First-principles data

r2SCAN+rVV10 run on glassy 66.1Ta2O5–12.5Bi2O3–21.4TiO2 (mol%) (remark: a learned potential made the glass; this method failed its lab check; its conductivities tend to be low) finished: Allen–Feldman κ at 600 K = 0.817 W m-1 K-1
r2SCAN+rVV10 run on glassy 71.3SnO2–14.9In2O3–13.8ZnO (mol%) (remark: a learned potential made the glass; this method failed its lab check; its conductivities tend to be low) finished: Allen–Feldman κ at 600 K = 0.900 W m-1 K-1
r2SCAN+rVV10 run on glassy Hf0.74Y0.15Si0.11O1.4N0.35 (remark: a learned potential made the glass; this method failed its lab check; its conductivities tend to be low) finished: Allen–Feldman κ at 100 K = 0.393 W m-1 K-1, Allen–Feldman κ at 150 K = 0.532 W m-1 K-1, Allen–Feldman κ at 200 K = 0.636 W m-1 K-1, Allen–Feldman κ at 250 K = 0.712 W m-1 K-1, Allen–Feldman κ at 400 K = 0.836 W m-1 K-1, Allen–Feldman κ at 500 K = 0.874 W m-1 K-1
r2SCAN+rVV10 run on glassy Si57H26N17 (ρ = 2.455 g/cm³) (remark: a learned potential made the glass; this method failed its lab check; its conductivities tend to be low) finished: Allen–Feldman κ at 600 K = 0.791 W m-1 K-1
r2SCAN+rVV10 run on amorphous As19Si18Sb5Se58 (remark: a learned potential made the glass; this method failed its lab check; its conductivities tend to be low) finished: Allen–Feldman κ at 600 K = 0.140 W m-1 K-1
r2SCAN+rVV10 run on glassy 57.1SnO2–25.7Ga2O3–17.1Al2O3 (mol%) (remark: a learned potential made the glass; this method failed its lab check; its conductivities tend to be low) finished: Allen–Feldman κ at 100 K = 0.434 W m-1 K-1, Allen–Feldman κ at 150 K = 0.599 W m-1 K-1, Allen–Feldman κ at 200 K = 0.717 W m-1 K-1, Allen–Feldman κ at 250 K = 0.802 W m-1 K-1, Allen–Feldman κ at 400 K = 0.941 W m-1 K-1, Allen–Feldman κ at 500 K = 0.984 W m-1 K-1
r2SCAN+rVV10 run on glassy Hf0.72Si0.28O0.8N0.8 (remark: a learned potential made the glass; this method failed its lab check; its conductivities tend to be low) finished: Allen–Feldman κ at 600 K = 0.860 W m-1 K-1
r2SCAN+rVV10 run on glassy 70.5ZrO2–13.6Ta2O5–15.9HfO2 (mol%) (remark: a learned potential made the glass; this method failed its lab check; its conductivities tend to be low) finished: Allen–Feldman κ at 100 K = 0.443 W m-1 K-1, Allen–Feldman κ at 150 K = 0.627 W m-1 K-1, Allen–Feldman κ at 200 K = 0.761 W m-1 K-1, Allen–Feldman κ at 250 K = 0.858 W m-1 K-1, Allen–Feldman κ at 400 K = 1.01 W m-1 K-1, Allen–Feldman κ at 500 K = 1.06 W m-1 K-1
r2SCAN+rVV10 run on amorphous Ge25Se50Te25 (remark: a learned potential made the glass; this method failed its lab check; its conductivities tend to be low) finished: Allen–Feldman κ at 100 K = 0.119 W m-1 K-1, Allen–Feldman κ at 150 K = 0.125 W m-1 K-1, Allen–Feldman κ at 200 K = 0.128 W m-1 K-1, Allen–Feldman κ at 250 K = 0.130 W m-1 K-1, Allen–Feldman κ at 400 K = 0.131 W m-1 K-1, Allen–Feldman κ at 500 K = 0.132 W m-1 K-1
r2SCAN+rVV10 run on glassy 49.3Al2O3–50.7SiO2 (mol%) (remark: a learned potential made the glass; this method failed its lab check; its conductivities tend to be low) finished: Allen–Feldman κ at 600 K = 1.48 W m-1 K-1
r2SCAN+rVV10 run on glassy Sb29Ge21In10Se40 (remark: a learned potential made the glass; this method failed its lab check; its conductivities tend to be low) finished: Allen–Feldman κ at 600 K = 0.178 W m-1 K-1
r2SCAN+rVV10 run on glassy Ge28Sb7Si6Te59 (remark: a learned potential made the glass; this method failed its lab check; its conductivities tend to be low) finished: Allen–Feldman κ at 100 K = 0.133 W m-1 K-1, Allen–Feldman κ at 150 K = 0.138 W m-1 K-1, Allen–Feldman κ at 200 K = 0.140 W m-1 K-1, Allen–Feldman κ at 250 K = 0.141 W m-1 K-1, Allen–Feldman κ at 400 K = 0.142 W m-1 K-1, Allen–Feldman κ at 500 K = 0.143 W m-1 K-1
r2SCAN+rVV10 run on glassy Si0.78Al0.22O0.515N0.916 (remark: a learned potential made the glass; this method failed its lab check; its conductivities tend to be low) finished: Allen–Feldman κ at 100 K = 0.476 W m-1 K-1, Allen–Feldman κ at 150 K = 0.757 W m-1 K-1, Allen–Feldman κ at 200 K = 0.973 W m-1 K-1, Allen–Feldman κ at 250 K = 1.14 W m-1 K-1, Allen–Feldman κ at 400 K = 1.42 W m-1 K-1, Allen–Feldman κ at 500 K = 1.52 W m-1 K-1
r2SCAN+rVV10 run on glassy 90HfO2–10ZrO2 (mol%) (remark: a learned potential made the glass; this method failed its lab check; its conductivities tend to be low) finished: Allen–Feldman κ at 100 K = 0.425 W m-1 K-1, Allen–Feldman κ at 150 K = 0.592 W m-1 K-1, Allen–Feldman κ at 200 K = 0.721 W m-1 K-1, Allen–Feldman κ at 250 K = 0.815 W m-1 K-1, Allen–Feldman κ at 400 K = 0.968 W m-1 K-1, Allen–Feldman κ at 500 K = 1.02 W m-1 K-1
r2SCAN+rVV10 run on amorphous Si32Ge29Se39 (remark: a learned potential made the glass; this method failed its lab check; its conductivities tend to be low) finished: Allen–Feldman κ at 100 K = 0.193 W m-1 K-1, Allen–Feldman κ at 150 K = 0.213 W m-1 K-1, Allen–Feldman κ at 200 K = 0.222 W m-1 K-1, Allen–Feldman κ at 250 K = 0.227 W m-1 K-1, Allen–Feldman κ at 400 K = 0.233 W m-1 K-1, Allen–Feldman κ at 500 K = 0.234 W m-1 K-1
r2SCAN+rVV10 run on glassy Ge25Sb25Te50 (remark: a learned potential made the glass; this method failed its lab check; its conductivities tend to be low) finished: Allen–Feldman κ at 600 K = 0.162 W m-1 K-1
r2SCAN+rVV10 run on glassy Ge30Sb19Sn12Te39 (remark: a learned potential made the glass; this method failed its lab check; its conductivities tend to be low) finished: Allen–Feldman κ at 600 K = 0.164 W m-1 K-1
r2SCAN+rVV10 run on glassy 83TiO2–11.7Al2O3–5.3Nb2O5 (mol%) (remark: a learned potential made the glass; this method failed its lab check; its conductivities tend to be low) finished: Allen–Feldman κ at 100 K = 0.522 W m-1 K-1, Allen–Feldman κ at 150 K = 0.783 W m-1 K-1, Allen–Feldman κ at 200 K = 0.977 W m-1 K-1, Allen–Feldman κ at 250 K = 1.12 W m-1 K-1, Allen–Feldman κ at 400 K = 1.35 W m-1 K-1, Allen–Feldman κ at 500 K = 1.42 W m-1 K-1
r2SCAN+rVV10 run on glassy 82.1SiO2–12.6GeO2–5.3Al2O3 (mol%) (remark: a learned potential made the glass; this method failed its lab check; its conductivities tend to be low) finished: Allen–Feldman κ at 100 K = 0.434 W m-1 K-1, Allen–Feldman κ at 150 K = 0.590 W m-1 K-1, Allen–Feldman κ at 200 K = 0.696 W m-1 K-1, Allen–Feldman κ at 250 K = 0.772 W m-1 K-1, Allen–Feldman κ at 400 K = 0.909 W m-1 K-1, Allen–Feldman κ at 500 K = 0.959 W m-1 K-1
r2SCAN+rVV10 run on amorphous Zn62In20Ga13Sn5 oxide (remark: a learned potential made the glass; this method failed its lab check; its conductivities tend to be low) finished: Allen–Feldman κ at 600 K = 0.870 W m-1 K-1
r2SCAN+rVV10 run on glassy 72.4Ta2O5–27.6HfO2 (mol%) (remark: a learned potential made the glass; this method failed its lab check; its conductivities tend to be low) finished: Allen–Feldman κ at 100 K = 0.368 W m-1 K-1, Allen–Feldman κ at 150 K = 0.493 W m-1 K-1, Allen–Feldman κ at 200 K = 0.584 W m-1 K-1, Allen–Feldman κ at 250 K = 0.651 W m-1 K-1, Allen–Feldman κ at 400 K = 0.767 W m-1 K-1, Allen–Feldman κ at 500 K = 0.805 W m-1 K-1
r2SCAN+rVV10 run on glassy 59.2ZnO–18.3In2O3–22.5WO3 (mol%) (remark: a learned potential made the glass; this method failed its lab check; its conductivities tend to be low) finished: Allen–Feldman κ at 600 K = 0.738 W m-1 K-1
r2SCAN+rVV10 run on glassy Sb19As15Se66 (remark: a learned potential made the glass; this method failed its lab check; its conductivities tend to be low) finished: Allen–Feldman κ at 100 K = 0.143 W m-1 K-1, Allen–Feldman κ at 150 K = 0.151 W m-1 K-1, Allen–Feldman κ at 200 K = 0.154 W m-1 K-1, Allen–Feldman κ at 250 K = 0.155 W m-1 K-1, Allen–Feldman κ at 400 K = 0.157 W m-1 K-1, Allen–Feldman κ at 500 K = 0.157 W m-1 K-1
r2SCAN+rVV10 run on glassy Sn13Sb6Ge5Se76 (remark: a learned potential made the glass; this method failed its lab check; its conductivities tend to be low) finished: Allen–Feldman κ at 100 K = 0.129 W m-1 K-1, Allen–Feldman κ at 150 K = 0.135 W m-1 K-1, Allen–Feldman κ at 200 K = 0.138 W m-1 K-1, Allen–Feldman κ at 250 K = 0.139 W m-1 K-1, Allen–Feldman κ at 400 K = 0.141 W m-1 K-1, Allen–Feldman κ at 500 K = 0.141 W m-1 K-1